tantalum(III) nitride (TaN) (space group P-62m, hexagonal), W diffusion via vacancies, substitutional on the Ta site, paired with V_Ta
functional: RPBE on r²SCAN geometries
remark: not checked against measurements; may not be converged with the cell's size
solute–vacancy binding energy (positive = attractive): 0.40 eV

tungsten hemicarbide (W2C) (space group P-31m, trigonal), Li diffusion via vacancies, substitutional on the W site, paired with V_W
functional: optB86b-vdW on r²SCAN geometries
remark: not checked against measurements
solute–vacancy binding energy (positive = attractive): 0.16 eV

zirconium boride (ZrB2) (space group P6/mmm, hexagonal), Be diffusion via vacancies, substitutional on the Zr site, paired with V_Zr
functional: optB86b-vdW on r²SCAN geometries
remark: not checked against measurements; may not be converged with the cell's size
solute–vacancy binding energy (positive = attractive): 0.15 eV

molybdenum hemicarbide (Mo2C) (space group Pbcn, orthorhombic), Be diffusion via vacancies, substituting for Mo, with an Mo vacancy partner, cell setting a < c < b
functional: optB86b-vdW on r²SCAN geometries
remark: not checked against measurements
solute–vacancy binding energy (positive = attractive): 0.28 eV

zirconium(IV) carbide (ZrC) (space group Fm-3m, cubic), Co diffusion via vacancies, substitutional on the C site, paired with V_C
functional: PBEsol on r²SCAN geometries
remark: not checked against measurements
solute–vacancy binding energy (positive = attractive): 0.44 eV

rhodium monosilicide (RhSi) (space group Pnma, orthorhombic), Li diffusion via vacancies, Si-site species + V_Si pair, cell setting with b < a < c
functional: RPBE on r²SCAN geometries
remark: not checked against measurements
solute–vacancy binding energy (positive = attractive): 0.15 eV

OsAl (space group Pm-3m, cubic), Hf diffusion via vacancies, initial configuration Hf on Os site plus V(Os), ground-state pair has Hf shifted to the Al site
functional: optB86b-vdW on r²SCAN geometries
remark: not checked against measurements; the host rearranges differently round the pair and the lone vacancy
solute–vacancy binding energy (positive = attractive): 0.52 eV

rhodium aluminide (RhAl) (space group Pm-3m, cubic), Fe diffusion via vacancies, substitutional on the Rh site, paired with V_Rh
functional: r²SCAN
remark: not checked against measurements
solute–vacancy binding energy (positive = attractive): -0.06 eV

niobium disilicide (NbSi2) (space group P6222, hexagonal), Mn diffusion via vacancies, substitutional on the Nb site, paired with V_Nb
functional: PBEsol on r²SCAN geometries
remark: not checked against measurements
solute–vacancy binding energy (positive = attractive): 0.35 eV

MoC (space group P-6m2), Os migration by the vacancy mechanism, on Mo's site, paired with a vacancy of Mo
functional: RPBE on r²SCAN geometries
remark: not checked against measurements
solute–vacancy binding energy (positive = attractive): 0.29 eV

titanium(IV) carbide (TiC) (space group Fm-3m, cubic), Be diffusion via vacancies, substitutional on the Ti site, paired with V_Ti
functional: PBEsol on r²SCAN geometries
remark: not checked against measurements
solute–vacancy binding energy (positive = attractive): 1.16 eV

copper dialuminide (CuAl2) (space group I4/mcm, tetragonal), Cd diffusion via vacancies, substitutional on the Al site, paired with V_Al
functional: r²SCAN
remark: not checked against measurements
solute–vacancy binding energy (positive = attractive): 0.47 eV